Task: estimate the DFT-r2SCAN result for LiHf<sub>2</sub>N<sub>3</sub> (space group Cmcm).
Answer: formation energy -1.7 eV atom⁻¹

Task: estimate the r2SCAN+rVV10 result for MgSnP<sub>2</sub> (space group I-42d).
Answer: shear modulus 29.1 GPa and tensile modulus 76.3 GPa

Task: estimate the DFT-r2SCAN result for the ZrMn<sub>6</sub>Sn<sub>6</sub> (10-11) surface (space group P6/mmm).
Answer: work function 4.4 eV

Task: estimate the DFT-r2SCAN result for Sn<sub>4</sub>GeTe<sub>4</sub>Se (space group R3m).
Answer: net magnetization 0.0 μ_B/atom

Q: What does DD-r2SCANH with spin-orbit coupling give for Sr<sub>14</sub>Nb<sub>6</sub>O<sub>29</sub> (space group P1)?
A: The DD-r2SCANH minimum direct gap minus fundamental gap is 0.06 eV.

Q: What does DFT-r2SCAN give for the Sr<sub>2</sub>Pt<sub>4</sub>In<sub>3</sub> (021) surface (space group Cmce)?
A: The surface energy σ is 0.9 J m⁻².

Q: What does DFT-r2SCAN give for the (21-2) surface of Sr3Al3N5 (space group P-1)?
A: The surface energy σ is 1.2 J m⁻².

Q: What does DFT-r2SCAN give for pyrite-type RhTe<sub>2</sub>?
A: The formation energy is -0.4 eV atom⁻¹.